Simulation summary

PBEsol on HSE06 geometries gives Mo on C's site in C [Fd-3m] (charge +1, spin 1/2, about C2v symmetry, nucleus: C with 4 C at 1.50 to 1.56 Å, 2.63 Å from the atom with the most spin, mean of 4 alike) an isotropic ¹³C hyperfine coupling a of 28.1 MHz, an axial ¹³C hyperfine coupling b (A∥ = a + 2b) of 2.24 MHz and a net spin on the atom (in its Voronoi cell) of 0.017 electrons.
PBEsol on HSE06 geometries gives Ti_Si–S_C in 4H-SiC (4H polytype, charge +1, spin 1/2, on the quasi-cubic site of C and the quasi-cubic site of Si, about Cs symmetry, nucleus: C with 3 Si at 1.83 to 1.87 Å and 1 Ti at 1.97 Å, 1.97 Å from the atom with the most spin) (remark: not fully relaxed) an isotropic ¹³C hyperfine coupling a of -6.94 MHz, an axial ¹³C hyperfine coupling b (A∥ = a + 2b) of 0.62 MHz and a net spin on the atom (in its Voronoi cell) of -0.003 electrons.